DFT results

optB88-vdW//rev-vdW-DF2 gives SiCl$_4$ adspecies on the Si termination of CoSi$_2$(111) (remark: the same calculation in rev-vdW-DF2 missed its lab check on binding energies) a harmonic free energy of adsorption at 10 Pa (200 °C) of 0.66 eV, a harmonic free energy of adsorption at 10 Pa (300 °C) of 0.89 eV and a harmonic free energy of adsorption at 10 Pa (400 °C) of 1.12 eV.
r²SCAN+rVV10//rev-vdW-DF2 gives cyclo[CH$_2$CH$_2$CH$_2$CH$_2$CH$_2$CH$_2$] adsorbate on the Si-terminated (112) facet of tetragonal MoSi$_2$ (remark: the same calculation in rev-vdW-DF2 missed its lab check on binding energies) a harmonic free energy of adsorption at 10 Pa (200 °C) of 0.65 eV, a harmonic free energy of adsorption at 10 Pa (300 °C) of 0.88 eV and a harmonic free energy of adsorption at 10 Pa (400 °C) of 1.09 eV.
rev-vdW-DF2 predicts that the SiH$_2$I$_2$/Mo(111) adsorption system (remark: this method missed its lab check on binding energies; some starts fell apart, so it may be short-lived) has a harmonic free energy of adsorption at 10 Pa (200 °C) of -0.07 eV, a harmonic free energy of adsorption at 10 Pa (300 °C) of 0.18 eV and a harmonic free energy of adsorption at 10 Pa (400 °C) of 0.43 eV.
rev-vdW-DF2 gives SiCl2(CH3)2 adsorbed on Ru(0001) (remark: this method missed its lab check on binding energies) a harmonic free energy of adsorption at 10 Pa (200 °C) of 0.52 eV, a harmonic free energy of adsorption at 10 Pa (300 °C) of 0.77 eV and a harmonic free energy of adsorption at 10 Pa (400 °C) of 1.01 eV.
RPBE//rev-vdW-DF2 gives AlH$_2$(acac) on RhAl(110) terminated by both Al and Rh (acac: acetylacetonate) (remark: the same calculation in rev-vdW-DF2 missed its lab check on binding energies) a harmonic free energy of adsorption at 10 Pa (200 °C) of -0.93 eV, a harmonic free energy of adsorption at 10 Pa (300 °C) of -0.65 eV and a harmonic free energy of adsorption at 10 Pa (400 °C) of -0.38 eV.
rev-vdW-DF2 predicts that RhF6 adsorbed on Rh(111) (remark: this method missed its lab check on binding energies) has a harmonic free energy of adsorption at 10 Pa (200 °C) of -2.88 eV, a harmonic free energy of adsorption at 10 Pa (300 °C) of -2.64 eV and a harmonic free energy of adsorption at 10 Pa (400 °C) of -2.41 eV.
rev-vdW-DF2 predicts that SiH$_3$Cl on the Si-terminated (021) facet of TiSi$_2$ in the C49 structure (axis convention a < c < b) (remark: this method missed its lab check on binding energies) has a harmonic free energy of adsorption at 10 Pa (200 °C) of 0.76 eV, a harmonic free energy of adsorption at 10 Pa (300 °C) of 0.99 eV and a harmonic free energy of adsorption at 10 Pa (400 °C) of 1.22 eV.
r²SCAN+rVV10//rev-vdW-DF2 predicts that AlH(CH$_3$)$_2$/IrAl(110) with mixed Al/Ir termination (remark: the same calculation in rev-vdW-DF2 missed its lab check on binding energies; a bond is so stretched that an adsorbate may be little more than its pieces) has a harmonic free energy of adsorption at 10 Pa (200 °C) of -1.94 eV, a harmonic free energy of adsorption at 10 Pa (300 °C) of -1.68 eV and a harmonic free energy of adsorption at 10 Pa (400 °C) of -1.43 eV.
RPBE//rev-vdW-DF2 predicts that F* on Ir(211) (remark: the same calculation in rev-vdW-DF2 missed its lab check on binding energies) has a harmonic free energy of adsorption at 10 Pa (200 °C) of -2.78 eV, a harmonic free energy of adsorption at 10 Pa (300 °C) of -2.58 eV and a harmonic free energy of adsorption at 10 Pa (400 °C) of -2.37 eV.